amorphous InGaZnO4 (a-InGaZnO4), Zn atom (bonded to 4 O; 3.79 Å from the defect) at interstitial H (charge +1; as a hydroxyl; nearest metals Zn at 2.4 Å, Zn at 2.5 Å, Zn at 2.5 Å, In at 2.7 Å and Ga at 2.9 Å); r²SCAN (remark: such values missed their lab check; a learned potential made the glass; the sign means little, as η is near 1); C_Q(⁶⁷Zn): 24.0 MHz; η_Q: 0.94